DFT results

[r2SCAN meta-GGA] BN (#186), hexagonal wurtzite, tensile loading parallel to [2-1-10], cell otherwise free to deform: strain energy at 15% tensile strain = 277.2 meV atom⁻¹
[HSE06-D3(BJ)//r²SCAN+rVV10] amorphous Si2N2O with 1.7 NH2, 3.4 OH and 3.4 NH per nm², etch step (*NH)(*O)SiF2 + HF(g) → (*NH)SiF3 + *OH (HF breaking the Si-O back bond, with a neighbouring group of the surface as the proton's relay; once the site has reacted with 1 HF), at the Si that starts bonded to F at 1.58, F at 1.60, O at 1.62 and N at 1.68 Å, whose 1.62 Å bond breaks, 1.18 nm² cell (remark: its edge-sharing tetrahedra may be unusually reactive; one patch of a glass that a learned potential made; one site of one small amorphous model; the surface is metastable, as it has a lower form): calculated electronic band gap of the product-adsorbed thin slab, with surface states included = 5.09 eV
[rev-vdW-DF2] Mo(110) (clean), band of the symmetric W-C stretch of C bonded to O and W (mixed with the skeletal bend at C bonded to O and W; one mode per cell) at the reacting site after the step W(CO)6 → W(CO)5* + CO*, slab model with a cell area of 1.1 nm² (remark: such values missed their lab check in r2SCAN+rVV10; the product may have lower forms): band position (harmonic approximation) = 419 cm-1
[optB88-vdW//rev-vdW-DF2] reaction Cu(hfac)(cod)* → Cu(cyclo[CH2CH2CHCHCH2CHCHCH])(hfac)* + H* on Al-terminated θ-CuAl2(001) precovered with 13.7 H per nm², 1.83 nm² cell, cod: 1,5-cyclooctadiene, hfac: hexafluoroacetylacetonate (remark: the same calculation in rev-vdW-DF2 missed its lab check on clean surfaces' barriers; the surface itself rearranges; the layer rearranges into a higher form than its reference, and a lower one may exist; may include a further rebuilding of the surface; any barrier to entering the layer is left out): transition-state energy referenced to the vapor-phase reactant = -1.59 eV
[PBEsol ΔSCF on r²SCAN+rVV10 geometries] Cu(111) (clean surface), N atom (bonded to 2 C and Si, and to Cu of the surface) of intact adsorbed SiH3(NMe2), adsorption density 1.14 nm⁻² (remark: its lab check passed, but had no case like this): N 1s binding energy (referenced to the Fermi level, calibrated to one measured line) = 399.07 eV
[PBEsol ΔSCF on r²SCAN geometries] zinc-blende GaP (#216), Sb atom occupying a Ga lattice site, charge +2, atom: Sb with 4 P at 2.49 Å, part of the defect (remark: such values missed their lab check, which had only other elements; one k-point can split like atoms by about 0.3 eV; less sure, as charge may have moved towards the hole): Sb 3d core-level shift with respect to Sb_Ga in the 0 charge state = 1.75 eV
[r²SCAN+rVV10] zinc-blende-type ZnS alloyed with Mg at a cation fraction of 25%, cell and ions relaxed to zero stress, single Zn36Mg12S48 SQS cell (remark: not checked against measurements): relative energy with respect to the wurtzite phase = 0.0 meV per formula unit
[GGA-PBEsol] BeSe (F-43m), in shear on (111) along [1-10], other stresses relaxed: shear force per unit deformed area at 42% shear strain = 9.32 GPa
[DD-PBE0 on HSE06 geometries] monoclinic ZrO2 (P21/c), vanadium (V, which isn't a vacancy) on Zr's site, charge +2, spin 1/2, about C1 symmetry, nucleus: Zr with 7 O at 2.03 to 2.23 Å, 2.22 Å from the atom with the most spin (remark: a lower, rearranged state exists): local spin population from Voronoi analysis = -0.011 electrons
[r²SCAN+rVV10] (110) face of GaAs with no preadsorbed species, etch step (*AsH)(*F)GaF2 → the surface without it + GaF3(g) (GaF3 leaving; once the site has reacted with 3 HF), lateral cell size: 1.35 nm² (remark: it's only for a move to another site; the saddle may be that of another motion; charges from the smooth valence density): Bader charge on the reacting As in the TS = -0.16 e, Bader charge on the reacting F in the TS = -0.76 e
[RPBE//r²SCAN+rVV10] otherwise H-terminated Ge(110), reaction SnCl3* + H* → SnCl2* + HCl(g) (elimination from an adsorbed fragment; the group's Cl leaves with the other site's H) at two bonded surface atoms (Ge-SnCl3 and Ge-H), 1.36 nm² simulation cell (remark: not checked against measurements; the path's product lies well above the lowest): reaction energy to the separated products = 1.29 eV
[HSE06 on r²SCAN geometries] amorphous InGaZnO4 (cooled at 270 K/ps), O atom (bonded to 1 In, 2 Ga and 1 Zn; 2.93 Å from the defect) at interstitial H (charge +1; as a hydroxyl; nearest metals Ga at 2.4 Å, Zn at 2.5 Å, Ga at 3.2 Å, Ga at 3.3 Å and In at 3.4 Å) (remark: such values missed their lab check; a learned potential made the glass): nuclear quadrupole coupling constant C_Q of ¹⁷O = -1.64 MHz
[ωB97X-D3(BJ)] reactant complex of the gas-phase abstraction Cu(P(CH3)3)Cp + CH3 → Cu(P(CH2)(CH3)2)Cp + CH4, spin-1/2 state: carbon–hydrogen distance for the bond that the reaction cleaves = 1.10 Å, C–H Mayer BO (bond cleaved in the reaction) = 0.93, d(C–H) for the bond formed by the reaction = 2.88 Å, MBO of the C–H bond that forms in the reaction = 0.02
[harmonic transition-state theory on RPBE//rev-vdW-DF2] elementary step Si2H6* → 2 SiH3* on a tetragonal MoSi2(112) slab with Si termination and 6.5 Br/nm² preadsorbed, periodic surface cell of 1.24 square nanometres (remark: the surface itself rearranges; the layer rearranges into a higher form than its reference, and a lower one may exist; the layer has a lower arrangement that the search missed; DFT didn't follow the whole path): log10(k_rev/s⁻¹) at 300 °C, per site at unit coverages = -2.2
[r2SCAN meta-GGA] interstitial C near the SiO2/4H-SiC interfaces on both polar faces (model 3), 4H-SiC (0001) Si-face/SiO2, interface 1, 1.9 Å into the 4H-SiC, charge +2 bonded to 1 C and 2 Si, charge -2 bonded to 4 Si (remark: one site in one model; the defect moves or rebonds away from this site; its depth differs with its charge; the same calculation in HSE06 missed its lab check): +1/0 trap level above the valence band edge of 4H-SiC = 0.89 eV, 0/-1 trap level above the valence band edge of 4H-SiC = 1.60 eV, -1/-2 trap level above the valence band edge of 4H-SiC = 2.58 eV
[ωB97M-V//ωB97X-D3(BJ)] gas-phase dissociation V(O)Et3⁻ → VEt3⁻ (rearranged) + O (remark: not checked against measurements): E_diss at 0 K = 6.94 eV
[RPBE] antimony adatom on rhodium (110) (remark: the same calculation in r2SCAN+rVV10 missed its lab check on barriers): hopping barrier along the easiest diffusion direction = 0.526 eV, hopping diffusion barrier along the second easiest direction = 1.254 eV, barrier for replacement of a surface-layer atom by the adatom (exchange process) = 0.982 eV
[rev-vdW-DF2] bare β-Ga2O3(010), ordered monolayer of the alcohol C8H18O (R-OH → RO* + H*, R = octyl, H* on a surface anion), 4.37 molecules per nm², 3 per cell (remark: not checked against measurements; the uncoated surface has a lower, rebuilt form): reaction energy per molecule relative to the uncoated surface and gas-phase molecules (negative = favorable) = -2.36 eV, energy change per unit area on reaction of the gas with the uncoated surface (negative if energy is released) = -10.3 eV/nm²
[BEEF-vdW on rev-vdW-DF2 geometries] bare RuO2(110), ordered monolayer of the phosphonic acid C12H27O3P (R-PO(OH)2 → RPO3H* + H*, R = dodecyl, H* on a surface anion), 5.1 molecules per nm², 2 per cell (remark: not checked against measurements; r2SCAN+rVV10's magnetism here may be an artefact; not every molecule is bonded to the surface; protons moved, so the layer isn't quite the equation's product; without spin, though the layer may be magnetic): reaction energy per molecule relative to the uncoated surface and gas-phase molecules (negative = favorable) = -2.57 eV
[optB86b-vdW] 1L H-MoTe2 on polar 1L CuBiP2S6, √3×√3 on 1×1 cells, rotated by 30°, the polar layer strained to fit, as the polar layer's dipole switches from away from H-MoTe2 to toward it (remark: not checked against measurements; sensitive to the choice of valence shells): energy difference per unit area (final minus initial) = -0.92 meV Å⁻²
[PBE0-D3(BJ)/SMD//B3LYP-D4] aqueous peroxyacetic-acid/HF oxidation of the Si-Ge bond in Si(GeH3)3-GeH3 (a SiGe cluster model), concerted oxidation pathway, 3 extra explicit waters, 1 mol L⁻¹ pre-associated etchant (remark: this method missed its lab check; ωB97M-V's barriers for Ge and SiGe are far above those from measured etch rates): overall free-energy barrier ΔG‡ (25 °C, largest climb from the reactants or any earlier minimum) = 117.1 kJ/mol, base-10 logarithm of the per-bond Eyring rate in s⁻¹ at 25 °C and a pre-associated etchant concentration of 1 mol L⁻¹ = -7.7
[ωB97M-V//ωB97X-D3(BJ)] the gas-phase dissociative electron attachment e⁻ + BMe2Ph → BMePh⁻ + CH3 (remark: not checked against measurements; a ground state's spin is unsure): Eth (thermochemical, 0 K) = 4.03 eV
[PBEsol + defect scattering theory] NiSi2 (#225), Ti–vacancy complex (Ti_i–V_Ni), in a hole beside the vacant site (remark: not checked against measurements; the real crystal may never be dilute in its defects): dilute-limit defect resistivity per at.% = 20.6 μΩ cm per at.%
[r²SCAN+rVV10 on rescaled PBEsol geometries] W (#229), Si impurity on the (110) surface, (5 4 -1) vicinal without reconstruction, 11.6 Å wide terraces separated by steps running along [1-11], Si–Si spacing 8.2 Å parallel to the steps, with respect to Si replacing an outermost-layer W atom midway between steps (remark: not checked against measurements): relative energy of the solute on a step-edge W lattice site = -0.48 eV, relative energy of the solute on a first-layer W lattice site at the base of the step = 1.17 eV, site energy as a step-attached adatom (extra W atom referenced to the bulk) = -0.37 eV, relative energy of the adatom-on-terrace configuration (additional W atom taken at the bulk energy per atom) = 0.28 eV